Simulation summary

Formula; Space group; Functional; Calculated band gap with spin-orbit coupling [eV]
Hf3Ti3CoAs2; P-62m; DFT-r2SCAN; 0.00
strontium gold phosphide (Sr₆Au₅P); #71; DFT-r2SCAN; 0.00
calcium copper tin antimonide (Ca₂Cu₄SnSb₃); #115; DFT-r2SCAN; 0.00
Sc-Pt-Ga compound Sc₄Pt₃Ga; #166; DFT-r2SCAN; 0.00
uranium hafnium zirconium nitride (U₃HfZr₂N₆); #12; DFT-r2SCAN; 0.00
cesium iridium antimonide (CsIr₂Sb₂); #139; r²SCAN+rVV10; 0.00
Zr-Au-Al compound Zr₂Au₃Al; #69; DFT-r2SCAN; 0.00
Zr5HgIn4; P4/mmm; DFT-r2SCAN; 0.00